DFT results

1. B11 TiAu [P4/nmm]: DFT (r2SCAN) magnetization M 0.00 μB per atom
2. CrVO4-type titanium(III) phosphate: DFT (r2SCAN) magnetization M 0.00 μB per atom
3. CsIrPb4 [P4/nbm]: DFT (PBE) magnetization M 0.00 μB per atom
4. calcium peroxide [I4/mmm]: DFT (r2SCAN) magnetization M 0.00 μB per atom